Calculated properties

With RPBE//rev-vdW-DF2, we obtain for the reaction Ru(acac)2(CO)2(g) + 6 Zn(C2H5)2(g) → Ru(s) + 6 Zn(g) + 15 C2H4(g) + 6 CO(g) + 7 H2(g) (acac: acetylacetonate) (remark: this method missed its lab check, putting depositions too far uphill) an electronic contribution to the reaction energy of 17.98 eV, a Gibbs reaction energy at 200 °C, all gases at 1 bar each of -1.89 eV, a Gibbs reaction energy at 300 °C, all gases at 1 bar each of -5.49 eV and a Gibbs reaction energy at 400 °C, all gases at 1 bar each of -9.08 eV. Calculations on the reaction 2 Al(CH3)3(g) + 5 MoO2Br2(g) → Mo(s) + 4 MoOBr2(g) + 2 AlBr(g) + 6 CO(g) + 9 H2(g) with rev-vdW-DF2 (remark: this method missed its lab check, putting depositions too far uphill) yield an electronic contribution to the reaction energy of 20.12 eV, a Gibbs reaction energy at 200 °C, all gases at 1 bar each of 9.24 eV, a Gibbs reaction energy at 300 °C, all gases at 1 bar each of 7.36 eV and a Gibbs reaction energy at 400 °C, all gases at 1 bar each of 5.47 eV. With rev-vdW-DF2, we obtain for the reaction RhCl(CO)2(g) + 1/3 Al(CH3)3(g) → Rh(s) + 1/3 AlCl3(g) + 1/2 C2H6(g) + 2 CO(g) (remark: this method missed its lab check, putting depositions too far uphill) an electronic contribution to the reaction energy of -0.85 eV, a Gibbs reaction energy at 200 °C, all gases at 1 bar each of -1.65 eV, a Gibbs reaction energy at 300 °C, all gases at 1 bar each of -1.80 eV and a Gibbs reaction energy at 400 °C, all gases at 1 bar each of -1.95 eV.